Calculated properties

We ran HSE06-D3(BJ) on r²SCAN+rVV10 geometries on SnSSe over SnSe2 (Se, Sn and S planes from the bottom up) under AbC AbC-to-AbC BcA sliding (stacking sequence read from the bottom up, capital letters denote anions, lattice-matched by strain) (remark: not checked against measurements) and found that its change in the electrostatic potential jump, upper minus lower vacuum is -0.5 mV and its switchable 2D polarisation (half the magnitude of the change in vertical dipole per unit area) is 0.002 pC/m.
When the AbbA BccB-to-AbbA CaaC sliding path of the S-Ga-Ga-Se-Se-Ga-Ga-S (bottom to top) Ga2SSe bilayer of GaSe-type layers (site letters run upward through the stack, cations lowercase and anions uppercase) is calculated with HSE06-D3(BJ) on r²SCAN+rVV10 geometries (remark: not checked against measurements), the change in the electrostatic potential jump, upper minus lower vacuum is 31.5 mV and the switchable 2D polarisation (half the magnitude of the change in vertical dipole per unit area) is 0.139 pC/m.
We ran HSE06-D3(BJ) on r²SCAN+rVV10 geometries on a parallel bilayer of GaSe-type AlSe on ZrS2 sliding from AbC AbbA to AbC BccB stacking (sites lettered from the bottom, anions in capitals, strained to a common lattice) (remark: not checked against measurements) and found that its change in the electrostatic potential jump, upper minus lower vacuum is -13.0 mV and its switchable 2D polarisation (half the magnitude of the change in vertical dipole per unit area) is 0.058 pC/m.
We ran r²SCAN+rVV10 on a bilayer of α-In2Se3-type In2Te3 (fourfold side down) sliding from AbBcA BaAcB to AbBcA CbBaC stacking (site letters run upward through the stack, cations lowercase and anions uppercase) (remark: not checked against measurements; rough, as the gap is nearly or fully closed; a layer's own planes slip at some shifts, so it may keep its form only by symmetry) and found that its change in the electrostatic potential jump, upper minus lower vacuum is -18.9 mV, its switchable 2D polarisation (half the magnitude of the change in vertical dipole per unit area) is 0.084 pC/m, its interlayer binding energy (in AbBcA CbBaC stacking) is 15.69 meV/Å² and its peak interlayer shear stress (out of AbBcA CbBaC stacking) is 321 MPa.
We ran HSE06-D3(BJ) on r²SCAN+rVV10 geometries on the AbbA BccB-to-AbbA CaaC sliding path of the S-In-In-Se-Se-In-In-S (bottom to top) In2SSe bilayer of GaSe-type layers (site letters run upward through the stack, cations lowercase and anions uppercase) (remark: not checked against measurements) and found that its change in the electrostatic potential jump, upper minus lower vacuum is 11.5 mV and its switchable 2D polarisation (half the magnitude of the change in vertical dipole per unit area) is 0.051 pC/m.
We ran r²SCAN+rVV10 on AP-stacked bilayer MgI2 along the sliding path from AbC AcB to AbC BaC (site letters run upward through the stack, cations lowercase and anions uppercase) (remark: not checked against measurements) and found that its change in the electrostatic potential jump, upper minus lower vacuum is -8.0 mV, its switchable 2D polarisation (half the magnitude of the change in vertical dipole per unit area) is 0.036 pC/m, its layer-layer binding energy is 10.97 meV/Å^2, its interlayer sliding barrier is 13.40 meV per unit cell, its sliding energy barrier per unit area is 0.897 meV/Å^2 and its maximum interlayer shear stress is 188 MPa.
We ran HSE06-D3(BJ) on r²SCAN+rVV10 geometries on AP-stacked bilayer CaI2 along the sliding path from AbC AcB to AbC BaC (site letters run upward through the stack, cations lowercase and anions uppercase) (remark: not checked against measurements) and found that its change in the electrostatic potential jump, upper minus lower vacuum is 17.7 mV and its switchable 2D polarisation (half the magnitude of the change in vertical dipole per unit area) is 0.078 pC/m.